Crystal; Space group; Functional; Absorptive part ε_2 of the interband dielectric function averaged from 800 to 2500 nm
MgIrSn; No. 216; DFT (r2SCAN); 22
Y2Co2IrB6; Cmmm; DFT (r2SCAN); 36
SrMgRu2Ge2; No. 99; DFT (r2SCAN); 20
ZrRu3B2; No. 191; DFT (r2SCAN); 28
V12IrSi3; Pmmm; DFT (r2SCAN); 64
HfNiPd2; No. 123; DFT (r2SCAN); 8.7
BaAg2Bi2; P4/nmm; r²SCAN+rVV10; 14
Mg2Cu2Au3; No. 65; DFT (r2SCAN); 25
CaPdAu5; No. 119; DFT (r2SCAN); 36
La6As5Te; No. 12; r²SCAN+rVV10; 0.54
La2Pd8As; No. 38; DFT (r2SCAN); 38
Pt6CuGa2; P42/mnm; DFT (r2SCAN); 48
WNi4Pt4; No. 139; DFT (r2SCAN); 60
Pd3PtCu3; R-3; DFT (r2SCAN); 54
Ca2HfPt7As3; No. 119; DFT (r2SCAN); 28
V5GeB2; I4/mcm; DFT (r2SCAN); 42
ScZr5Al6; No. 71; DFT (r2SCAN); 29
Y2CoCdC; No. 123; DFT (r2SCAN); 26
ZnGaSb2; I-42d; r²SCAN+rVV10; 9.4
Sc4C; No. 164; DFT (r2SCAN); 15
TiPt8Cu2; No. 12; DFT (r2SCAN); 72
Ba2NiIr; No. 160; r²SCAN+rVV10; 19
Ho2Sb5; No. 11; r²SCAN+rVV10; 35
PrCo2P2; I4/mmm; DFT (r2SCAN); 27
Nb3CuC; No. 63; DFT (r2SCAN); 37
Mg3Ag5; No. 65; DFT (r2SCAN); 12
Y3Pt2Sn4; C2/m; DFT (r2SCAN); 36
VCuSi2; No. 129; DFT (r2SCAN); 25
Ga3Sn2; No. 166; DFT (r2SCAN); 55
Pd3Zn; I4/mmm; DFT (r2SCAN); 50
Rh10GeAs4; No. 166; DFT (r2SCAN); 16
BaIrB; Cmce; DFT (r2SCAN); 22